C54 RuAl2, -3% biaxial (001) strain at constant perpendicular cell length by rSCAN -> strain energy E_s 37.14 meV atom⁻¹, mean in-plane stress (negative in compression) -15.62 GPa